crystal  space group  case  theory  remark  result
MgTaNi2  P4/mmm  -  PET-OMat-S (machine-learned potential)  -  bulk modulus K 102 GPa
WMo2S5Te  P3m1  As substituting for Te, 1 in 7  SevenNet-0 (machine-learned potential)  doubtful: it includes the strain energy of another functional's geometry  energy of substitution -0.4 eV
NbRh(001) slab  P2/m, No. 10  4.5 Å thick film  GGA-PBEsol  -  density of states N(E) averaged over approximately E_F ± 0.2 eV 1.311 states/eV per atom
ScFe₅Ga₇  Imm2, No. 44  neutral interstitial H, periodic cell with 26 atoms  r2SCAN meta-GGA  -  largest atomic shift in the host crystal 0.108 Å
ordered Hf₀.₅Ti₀.₅S₂  P2₁/m, No. 11  neutral S vacancy defect (next to 3 Ti), relative to the pure elements, supercell of 36 atoms  PET-OMat-S+D3(BJ) (machine-learned potential)  -  ΔE_f 2.0 eV
LaCo3Rh2  Cmmm  -  optPBE-vdW  -  density of states N(E) averaged over approximately E_F ± 0.4 eV 1.579 states/eV per atom; spin polarization near the Fermi level -44.58 %; maximum site-projected spin moment 1.514 μB
Ga5As4Sb  I-4  neutral As interstitial, 40-atom cell  r2SCAN meta-GGA  -  M_tot per cell 1 μB; maximum site-projected spin moment 0.258 μB
RhPt₂Ni₂Al₅(110) slab  P4/mmm, No. 123  6.2 Å thick film  HSEsol+SOC  doubtful: the k-mesh, or the interpolation on it, may be too coarse  work function Φ 5.0 eV